1. BaCaMgGa [F-43m]: DFT-r2SCAN ε2^inter(3 eV) 5.1, ε2^inter(5 eV) 2.6
2. RhBi₂ [P2₁/c, monoclinic]: DFT-r2SCAN ε2^inter(3 eV) 23, ε2^inter(5 eV) 7.1
3. Y₂Cu₃Zn₅ [P4̄m2, tetragonal]: DFT-r2SCAN DOS at the Fermi level 0.52 per eV per atom
4. GaAlSe₃ [Cmc2₁, orthorhombic]: r2SCAN+rVV10 shear modulus μ 21.2 GPa, elastic modulus 53.8 GPa, lateral contraction ratio ν 0.27, density ρ 4.84 g/cc, B 32.0 GPa, universal elastic anisotropy index 5.4
5. Ta₂V₄Si₃C₃ [C2/c, monoclinic]: DFT-r2SCAN n(C 2p) per atom summed over filled states 3.3, centroid of the occupied C 2p PDOS (EF = 0) -4.90 eV
6. Nb4ZnGeC2 [P-6m2]: DFT-r2SCAN product of resistivity and electron mean free path along the least favourable axis 26.8 ×10⁻¹⁶ Ω m²
7. filled skutterudite EuFe₄Sb₁₂: DFT-r2SCAN ⟨q_Bader⟩(Eu) 1.32 e, ⟨q_Bader⟩(Fe) 0.00 e, ⟨q_Bader⟩(Sb) -0.11 e
8. BaAu4Sn6 [P-6m2]: DFT-r2SCAN plasma energy 4.15 eV, root mean square (RMS) electron velocity on the Fermi surface 6.80 ×10⁵ m/s, product of resistivity and mean free path 20.8 ×10⁻¹⁶ Ω m², lowest plasma frequency ωp 3.98 eV, plasma frequency along the direction where it is highest 4.48 eV, figure of merit ρλ along the optimal transport axis 17.5 ×10⁻¹⁶ Ω m²